Calculated properties

With r2SCAN+rVV10, we obtain for the reaction SnCl2(g) + H* → SnHCl2* (insertion in a surface bond) at a surface Ge atom next to Si on H-covered Si(001)-2×1 (2.36 nm² cell) a saddle-point distance R(Sn···Ge) of the bond formed in the reaction of 2.75 Å, a saddle-point distance R(Sn···H) of the bond formed in the reaction of 1.89 Å, a TS bond length of the scissile Ge-H bond of 2.12 Å and a lower bound on the imaginary barrier frequency ω‡ of 253 cm^-1.
Calculations on the reaction SnH4(g) + H* → SnH3* + H2(g) (exchange with a surface group; the two bonds swap partners) at a surface Ge atom on hydrogen-terminated Ge(111) surface (periodic surface cell, 1.25 nm²) with r2SCAN+rVV10 yield a TS distance between the Sn and Ge atoms that become bonded of 3.54 Å, a d(H–H) at the TS (bond formed) of 0.85 Å, a d(Sn–H) at the TS (bond cleaved) of 2.13 Å, a d(Ge–H) at the TS (bond cleaved) of 2.02 Å and a lower-bound estimate of the transition structure's imaginary frequency of 490 cm^-1.